K2Te5 (space group C2/m) | hybrid DFT (HSE06) | mean distance between the potassium site and the 10 closest atoms 3.832 Å